Formula	Symmetry	Functional	Formation enthalpy [eV atom⁻¹]
HfMoCN	P-6	DFT-PBEsol	-0.73